Simulation summary

* clean NiSi(010) (Pnma setting, b the shortest axis), surface Ni atom (bonded to 4 Si, and to Cl of the adsorbate; 0.2 Å above the adsorbate-free surface's top heavy atom) beside reacted SiMeCl3 (split into CH3Cl2Si (on Ni and Si) and Cl (on Si)), 0.89 nm⁻² coverage: PBEsol ΔSCF on r2SCAN+rVV10 geometries (remark: its lab check passed, but had no case like this; the thin slab distorts; the surface is metastable, as it has a lower form; other products may be lower) Ni 2p3/2 chemical shift referenced to the substrate's own Ni 2p3/2 line -0.86 eV